Computed values

## Zn4SiN4 (P31m)
r²SCAN results
theoretical band gap: 0.63 eV

## Ni4Co3B3 (P63mc, no. 186)
r²SCAN results
elastic shear modulus: 92 GPa
Young's modulus of elasticity: 242 GPa

## Ti3Fe3Ir3Ga2Ge (Imm2)
r²SCAN results
K0: 198 GPa

## Ga2Co3La (P6/mmm, no. 191), double counting: fixed, bands: r2scan, kelvin: 600
r²SCAN+DMFT at 600 K with a fixed double counting results
spectral weight on magnetic ions normalised to the total at the poorer edge of the DMFT energy gap, assigned 0 if there is no gap or a broad band sets it: 0.00 %

## MoGa2BaS6 (P21, no. 4)
r²SCAN results
density: 3.70 g/cm^3
energy relative to competing phases: 57 meV per atom

## (21-31) Al3MnCa2 surface (R-3m, no. 166)
r²SCAN results
surface energy: 1.06 J m⁻²

## In2W3Ti5 (Cmmm, no. 65)
r²SCAN results
enthalpy of formation: -0.15 eV atom⁻¹

## MnLiP (Pnma, no. 62)
r²SCAN results
K0: 57 GPa

## MnFe4IrGa2 (Pmm2)
r²SCAN results
K0: 155 GPa

## Sc2Sr3Si3O12 (Ia-3d, no. 230)
r²SCAN results
theoretical band gap: 4.30 eV

## Ga8C (P63/mmc, no. 194)
r²SCAN results
enthalpy of formation: 0.24 eV atom⁻¹

## InCoTeO5 (P1, no. 1)
r²SCAN+U+rVV10 results
enthalpy of formation: -1.40 eV atom⁻¹

## RuMnO4 (I41md, no. 109)
r²SCAN+U results
remark: the magnetic order is undecided
magnetic moment per atom: 0.00 μB per atom

## SrC3 (P63/mmc, no. 194)
r²SCAN+rVV10 results
magnetic moment per atom: 0.00 μB per atom

## Bi2YSbTe6 (Pm, no. 6)
r²SCAN+rVV10 results
volume: 34.6 Å³/atom

## L12 PdFe3
r²SCAN results
enthalpy of formation: 0.02 eV atom⁻¹

## Ga5Ge2 (Cmmm, no. 65)
r²SCAN results
density: 5.98 g/cm^3
energy relative to competing phases: 176 meV per atom
cohesive energy of the solid: 2.96 eV atom⁻¹
D(EF): 0.36 per eV per atom

## (201) IrPaY surface (Pnma, no. 62)
r²SCAN results
vacuum work function: 3.35 eV

## V13Ti11O54 (P-1, no. 2)
r²SCAN+U results
volume: 18.4 Å³/atom

## Sr2N2S (P42/mmc, no. 131)
r²SCAN results
enthalpy of formation: -1.35 eV atom⁻¹

## Cr2MnO8 (P-3, no. 147)
r²SCAN+U+rVV10 results
enthalpy of formation: -1.54 eV atom⁻¹

## PNTe (Cmce, no. 64)
r²SCAN+rVV10 results
enthalpy of formation: -0.02 eV atom⁻¹

## VFeAl (Imma)
r²SCAN results
elastic shear modulus: 98 GPa
Young's modulus of elasticity: 229 GPa

## Ni2V2O7 (Fdd2)
HSE results
mean AM spin splitting at the HSE06 level: 0.050 eV

## Zn2IrSb (R-3m, no. 166)
r²SCAN+rVV10 results
volume: 18.2 Å³/atom

## MoLa3O6 (C2/m, no. 12)
r²SCAN results
volume: 16.8 Å³/atom

## NaSrVO4 (Cmcm)
r²SCAN results
K0: 69 GPa

## SnCr6Ti6Ge5 (P-62m, no. 189)
r²SCAN results
theoretical band gap: 0.00 eV

## KBiS (P-3m1)
optB86b-vdW results
magnetic moment per atom: 0.00 μB per atom

## BaMn2N2 (C2/c)
r²SCAN results
maximum local moment m_max: 3.31 μB
magnetisation μ0M: 0.00 T
lowest energy among non-FM spin configurations, referenced to FM: -337 meV per magnetic atom

## NiMn4Si5 (P212121, no. 19), double counting: fixed, bands: pbesol, kelvin: 600
PBEsol+DMFT at 600 K with a fixed double counting, paramagnetic results
paramagnetic DMFT band gap: 0.0 eV
DMFT mass enhancement: 1.95
γ per formula unit (DMFT): 48.6 mJ/(mol K²)
largest long-lived local moment along one axis in paramagnetic DMFT: 0.92 μB
max. local √⟨m_z²⟩ (DMFT): 2.07 μB

## K4CdP2 (R-3m)
HSE06 under pressure (with r²SCAN's cells and pressures) results
HSE06 minimum direct gap deformation potential dE_g^dir/d ln V: -2.57 eV